[r2SCAN+rVV10] P2_1/m MoTe2(001)/P3_121 Se(10-10) stack (remark: this method failed a lab check: work of separation): ideal work of separation = 0.26 J/m2
[r2SCAN+rVV10 with HSE06 band edges] Cmcm NiB(010)/P3_121 B2O3(01-11) Schottky contact (remark: this method failed a lab check: a barrier's change between two metals on one substrate): Schottky barrier height for electrons = 3.33 eV, Schottky barrier height for holes = 5.19 eV
[r2SCAN+rVV10] Pm-3m LiTl(110)/Fd-3m La2Hf2O7(110) stack (remark: this method failed a lab check: work of separation): ideal work of separation = 0.75 J/m2
[r2SCAN meta-GGA] Sc3RuC4 contact on InAlAs2(001): interfacial energy = -0.16 J/m2
[r2SCAN+rVV10 with HSE06 band edges] Fm-3m Cs2TeBr6(111) with a R-3m RbLaO2(0001) overlayer: VBM of the film relative to the substrate = 1.65 eV, CBM of the film relative to the substrate = 3.96 eV
[r2SCAN meta-GGA] NiSb2 on InGaP2(001): interfacial energy = 0.71 J/m2
[r2SCAN+rVV10 with HSE06 band edges] Fe(110) on top of KBr(110): Schottky barrier height for electrons = 1.94 eV
[r2SCAN+rVV10 with HSE06 band edges] HfSSe on HfS2 (remark: this method failed a lab check: barrier for holes): VBM of the bottom layer relative to the top layer = -0.674 eV
[r2SCAN+rVV10] Ag(001) on SiC(10−10) (4H structure) (remark: this method failed its lab check): ideal work of separation = 2.09 J/m2, work of adhesion (capped at twice the metal surface energy) = 2.09 J/m2, wetting angle = 52 °; vs experimental value: Ag on SiC: work of adhesion 0.35 J/m² (1373 K, liquid metal)
[r2SCAN+rVV10 with HSE06 band edges] Fm-3m ScSe(100) on Fmmm Rb2P3(011) (remark: this method failed a lab check: a barrier's change between two metals on one substrate): Schottky barrier height for electrons = 0.24 eV, Schottky barrier height for holes = 1.12 eV
[r2SCAN+rVV10 with HSE06 band edges] P2_1/c HfO2(10-1) with a Pbcm CaNb2O4(011) overlayer: VBM of the film relative to the substrate = 4.05 eV, CBM of the film relative to the substrate = 0.48 eV
[r2SCAN+rVV10 with HSE06 band edges] F-43m CuI(100) with a Fm-3m LiH(100) overlayer: VBM of the film relative to the substrate = -1.10 eV, CBM of the film relative to the substrate = 0.31 eV
[r2SCAN+rVV10] F-43m SiGe(110) with a P-4m2 Si3Ge(112) [diamond structure (110)] overlayer (remark: not checked against measurements): VBM of the film relative to the substrate = -0.18 eV, CBM of the film relative to the substrate = -0.41 eV
[r2SCAN+rVV10] monolayer GaS on Ta2Se: work of separation without relaxation = 0.290 J/m2, interfacial separation d_int = 3.318 Å, WF of the contact = 3.777 eV, E_vac(with sheet) − E_vac(without sheet) = 0.140 eV
[r2SCAN+rVV10] Pm-3m SrZrO3(110)/I-42d CdSiAs2(101) stack: ideal work of separation = 0.69 J/m2, closest atomic contact across the interface = 2.19 Å, interface dipole barrier = -0.49 eV
[r2SCAN+rVV10] Pnnm PtO2(010)/Pnma GdAlO3(001) stack: ideal work of separation = 3.34 J/m2, closest atomic contact across the interface = 1.87 Å, interface dipole barrier = 2.69 eV